Task: estimate the HSE06-D3(BJ)//r2SCAN+rVV10 result for the etch step H(g) → H (on the site's neighbour Si), with none of the surface's bonds parted (the first reaction of H• near the Ge-Si back bond of (*Si)GeH2(OH)) on H-terminated Si(111) (one H per surface Si atom) (1.15 nm² supercell) (remark: its k-points omit Γ, so the gap may be too wide).
Answer: calculated gap of the thin slab with its surface states (before the step) 1.85 eV, highest occupied level of the slab (before the step, relative to vacuum) -5.58 eV, lowest unoccupied level of the slab (before the step, relative to vacuum) -3.73 eV and calculated gap of the thin slab with its surface states (with the products adsorbed) 0.95 eV

Task: estimate the HSE06-D3(BJ)//r2SCAN+rVV10 result for the reaction O-H* + ZnEt2 → O-ZnEt* + C2H6 (first ligand exchange) on 4H-SiC(0001) passivated by one OH per top Si atom (0.98 nm² surface cell) (remark: on the hexagonally stacked one of this polytype's two terraces).
Answer: calculated gap of the thin slab with its surface states (before the step) 3.39 eV, highest occupied level of the slab (before the step, relative to vacuum) -6.33 eV, lowest unoccupied level of the slab (before the step, relative to vacuum) -2.94 eV, calculated gap of the thin slab with its surface states (at the transition state) 3.07 eV, calculated gap of the thin slab with its surface states (after the step, with any gaseous product gone) 3.38 eV and highest occupied level of the slab (after the step, with any gaseous product gone, relative to vacuum) -6.54 eV

Task: estimate the r2SCAN+rVV10 result for the etch step (*Ge)SiHF2 → *GeH + SiF2(g) (SiF2 leaving) on H-terminated Ge(111) (one H per surface Ge atom) (1.25 nm² supercell) (remark: its k-points omit Γ, so the gap may be too wide).
Answer: calculated gap of the thin slab with its surface states (before the step) 1.48 eV, calculated gap of the thin slab with its surface states (at the transition state) 1.34 eV and calculated gap of the thin slab with its surface states (after the step, with any gaseous product gone) 1.49 eV

Q: What does HSE06-D3(BJ)//r2SCAN+rVV10 give for the reaction O-H* + Si2Cl6 + NH3 → O-Si(SiCl3)Cl2* + NH3·HCl (first ligand exchange; SiCl3 = trichlorosilyl) on hydroxylated α-cristobalite SiO2(101) (single silanols, 4.9 OH/nm²) (1.63 nm² surface cell) (remark: the saddle covers only part of the step)?
A: The calculated gap of the thin slab with its surface states (at the transition state) is 5.90 eV.

Task: estimate the HSE06-D3(BJ)//r2SCAN+rVV10 result for the reaction C3H7* → H* + C3H6(g) (β-hydride elimination; the group's β H atom goes to a surface Ge atom that is two bonds from its site) at the two atoms of one dimer (Ge-C3H7 and Ge-H) on Si(001)-2×1 surface terminated by a top layer of Ge, otherwise free of adsorbates (2.36 nm² surface cell) (remark: its k-points omit Γ, so the gap may be too wide).
Answer: calculated gap of the thin slab with its surface states (before the step) 1.29 eV, highest occupied level of the slab (before the step, relative to vacuum) -5.36 eV, lowest unoccupied level of the slab (before the step, relative to vacuum) -4.07 eV and calculated gap of the thin slab with its surface states (at the transition state) 1.13 eV

Q: What does HSE06-D3(BJ)//r2SCAN+rVV10 give for the etch step (*N)2(*NH)SiF + HF(g) + H2O(g) → (*N)2SiF2···*NH2 + H2O(g) (HF adding across the Si-N back bond (to *NH), with H2O as the proton's relay; biaxially strained by -4%) on β-Si3N4(0001) with NH2 and NH coverages of 6.0 and 6.0 nm⁻² (1.38 nm² supercell) (remark: other bonds change too)?
A: The calculated gap of the thin slab with its surface states (after the step, with any gaseous product gone) is 4.24 eV, the highest occupied level of the slab (after the step, with any gaseous product gone, relative to vacuum) is -4.99 eV and the lowest unoccupied level of the slab (after the step, with any gaseous product gone, relative to vacuum) is -0.75 eV.

Q: What does HSE06-D3(BJ)//r2SCAN+rVV10 give for the reaction O-H* + ZrBr4 → O-ZrBr3* + HBr (first ligand exchange) on hydroxylated monoclinic-phase HfO2(-111) at 2.3 terminal plus 2.3 bridging OH per nm² (1.31 nm² surface cell) (remark: other bonds change too)?
A: The calculated gap of the thin slab with its surface states (at the transition state) is 4.94 eV, the calculated gap of the thin slab with its surface states (after the step, with any gaseous product gone) is 4.94 eV, the highest occupied level of the slab (after the step, with any gaseous product gone, relative to vacuum) is -7.97 eV and the lowest unoccupied level of the slab (after the step, with any gaseous product gone, relative to vacuum) is -3.03 eV.